formula  space group  theory  remark  mixing energy relative to SrCaAg and SrCaMg in the C2/m structure [meV/atom]
Sr4Ca4MgAg3  P1  PET-OMat-S (machine-learned potential)  doubtful: the cell and its end members may not have kept one structure  1.506
triclinic Sr4Ca4Mg3Ag  No. 1  PBEsol  doubtful: the cell and its end members may not have kept one structure  13.64